Simulation summary

Calculations on hexagonal Al₅C₃N in P6₃/mmc, hexagonal with DFT (r2SCAN) yield a highest linear electro-optical (Pockels) coefficient of 0.00 pm/V, a maximum electro-optic figure of merit n³r of 0.00 pm/V and a largest electro-optic n³r normalised to the permittivity along the field of 0.00 pm/V.